{"formula": "Fe₂CoNi₅", "sg": "No. 55", "xc": "r²SCAN", "magnetic moment [μB/atom]": 1.4}
{"formula": "K₃CdF₆", "sg": "No. 14", "xc": "HSE06", "sizes of the largest moments within atomic spheres (Cd) [μB]": 0.23, "sizes of the largest moments within atomic spheres (F) [μB]": 0.21}
{"formula": "Sr₂ScRhO₅", "sg": "No. 36", "xc": "r²SCAN", "nearest neighbours (Sc–O) [Å]": 1.95, "nearest neighbours (Rh–O) [Å]": 2.08, "nearest neighbours (Sr–O) [Å]": 2.37}
{"formula": "Na2Lu(CO3)(PO4)", "sg": "P21/m", "xc": "r²SCAN", "field gradient Vzz (Na) [×10²¹ V/m²]": -0.91, "field gradient's asymmetry (Na)": 0.51, "quadrupole coupling size (Na) [MHz]": 2.30, "highest NQR line (Na) [MHz]": 1.20, "field gradient Vzz (Lu) [×10²¹ V/m²]": 18.0, "field gradient's asymmetry (Lu)": 0.14}
{"formula": "TbScGe₂O₇", "sg": "No. 5", "xc": "r²SCAN", "distance to the next valence band [eV]": 0.10}
{"formula": "TlSr₂AtO₆", "sg": "No. 146", "xc": "r²SCAN", "formation energy [eV/atom]": -1.7}
{"formula": "ErAgPb", "sg": "No. 189", "xc": "r²SCAN", "elastic constant (C11) [GPa]": 116, "elastic constant (C12) [GPa]": 46.4, "elastic constant (C13) [GPa]": 61.2, "elastic constant (C33) [GPa]": 115, "elastic constant (C44) [GPa]": 44.3}
{"formula": "HgMnBr₅", "sg": "No. 2", "xc": "r2SCAN+U+rVV10", "electron mass (at 9° from a) [m_e]": 1.3, "electron mass (at 16° from c) [m_e]": 2.1, "electron mass (at 3° from the normal to the ac plane) [m_e]": 9.9}
{"formula": "LaNi₄Pt", "sg": "No. 65", "xc": "r²SCAN", "mean Bader charge (La) [e]": 1.56, "mean Bader charge (Ni) [e]": -0.14, "mean Bader charge (Pt) [e]": -0.98}
{"formula": "Ba₄YBi₃O₁₂", "sg": "No. 229", "xc": "r²SCAN", "electrons per atom (filled shells, Ba 5p)": 5.9, "band centre from the Fermi level (filled shells, Ba 5p) [eV]": -12.69, "electrons per atom (filled shells, Y 4d)": 1.3, "band centre from the Fermi level (filled shells, Y 4d) [eV]": -3.70, "electrons per atom (filled shells, Bi 6s)": 1.2, "band centre from the Fermi level (filled shells, Bi 6s) [eV]": -9.34}
{"formula": "Sr₃Al₄Ge₂", "sg": "No. 189", "xc": "r²SCAN", "resistivity times mean free path along worst axis [×10⁻¹⁶ Ω m²]": 32.0}
{"formula": "PaPuV₂O₈", "sg": "No. 1", "xc": "r²SCAN", "states at Fermi level with spin-orbit coupling [per eV per atom]": 0.18}